UCu2Si2 (space group I4/mmm), (100) surface, 7.8 Å film
functional: DFT (PBEsol)
surface energy per unit area: 2.09 J/m2

Nb2Sn (space group I4/mmm), (001) surface, 18.1 Å film
functional: DFT (PBEsol)
surface energy per unit area: 3.35 J/m2

FePd₄(110) slab (space group #87), 4.3 Å film
functional: MACE-MPA-0 (machine-learned potential)
surface energy per unit area: 1.63 J/m2

SeTe₄Zn₅(010) slab (space group #8), 6.4 Å film
functional: r2SCAN meta-GGA
average nearest-neighbor distance: 2.526 angstrom
film thickness t from the outermost nuclear positions: 4.691 angstrom
shortest interatomic contact: 2.391 angstrom

As₂Cd₂Ra(112̄0) slab (space group #164), 6.8 Å film
functional: HSE06 hybrid DFT
calculated VBM–CBM gap: 0.74 eV

Si₁₅Sn (space group #25), Ge at the Si position (Ge(Si)) (site 2 of 11), 1 in 30
functional: DFT-LDA
calculated widest gap in the density of states around E_F: 0.291 eV
calculated HOMO-LUMO energy gap ΔE_HL: 0.291 eV

SrNiAl2 (space group R3m)
functional: r2SCAN meta-GGA
lattice parameter along the a axis: 4.247 angstrom
c-axis lattice parameter: 17.04 angstrom
calculated density: 3.750 g/cm^3
average nearest-neighbor distance: 2.624 angstrom
shortest interatomic contact: 2.463 angstrom

Cu₂Se₃Si(100) slab (space group #44), 11.7 Å film
functional: vdW-DF3-opt1
IP: 5.21 eV

FrCuO2 (space group Cmcm)
functional: HSE06 hybrid DFT
remark: doubtful
effective mass of electrons: 1.40 m_e

AsB₄PSb₂ (space group #160), Ge at the As position (Ge(As)), 1 in 4
functional: r2SCAN meta-GGA
lattice parameter along the a axis: 3.505 angstrom
c-axis lattice parameter: 34.62 angstrom
average bond length at the dopant site (4 nearest neighbors): 2.107 angstrom
per-atom volume change ΔV/V_0: -0.093 %

PbFCl-type CeClO(100) slab, 6.0 Å film
functional: DFT-LDA
net spin moment: 0.33 μB/atom

As₈Ga₉N (space group #157), neutral H at an interstitial site (Hᵢ), 36-atom cell
functional: r2SCAN meta-GGA
maximum atomic displacement in the host lattice: 0.623 angstrom